When orthorhombic ZnErCsSe3 (Cmcm) is calculated with r2SCAN+rVV10 with HSE06 band edges, the p-type doping limit above the VBM is -0.41 eV and the EC − EF at the n-type dopability limit is 0.65 eV.